{"compound": "cubic boron nitride", "space_group": "F-43m, #216", "system": "sheared along [1-10] on (111), cell otherwise free to relax", "method": "PBEsol", "Cauchy shear stress at 1.4% shear strain [GPa]": 4.80, "Cauchy shear stress at 3.5% shear strain [GPa]": 12.0, "Cauchy shear stress at 7% shear strain [GPa]": 23.6, "Cauchy shear stress at 10.5% shear strain [GPa]": 34.5, "Cauchy shear stress at 14% shear strain [GPa]": 44.6, "Cauchy shear stress at 17.5% shear strain [GPa]": 53.5}